Computed values

r²SCAN on HSE06 geometries gives a defect pair of a scandium substitutional on zirconium and a germanium substitutional on zirconium in m-ZrO<sub>2</sub> (charge 0, spin 1/2, about C1 symmetry, nucleus: Zr with 7 O at 2.04 to 2.29 Å, 6.73 Å from the atom with the most spin) (remark: a lower, rearranged state exists; the isotropic part is numerically unsure by about 3 MHz; the isotropic part lacks core polarization; in a test radical the isotropic part was over 25% off the all-electron value) an a<sub>iso</sub>(⁹¹Zr) of -1.36 MHz.